DFT-LDA gives Sc3AgAl3Ge2 (P-62m) a mean atomic volume of 17.0 Å³ per atom.